{"compound": "rhombohedral Mg1 N2 Sn1(11-20)", "space_group": "R3m, #160", "system": "3.4 Å film", "method": "DFT (LDA)", "E_vac − E_VBM [eV]": 5.64}
{"compound": "Ge3 H1", "system": "free-standing 2D crystal", "method": "DFT (PBE)", "lattice constant a [Å]": 4.063, "vertical distance between the top and bottom atoms [Å]": 10.56}
{"compound": "Ge", "space_group": "P43212", "system": "(001) surface, 7.2 Å film, hydrogen-capped", "method": "DFT (PBE)", "theoretical E_g (direct) [eV]": 1.495}
{"compound": "monoclinic Lu3 O6 Y1", "space_group": "Pm, #6", "method": "HSE06@PBE", "theoretical VBM–CBM gap [eV]": 5.96}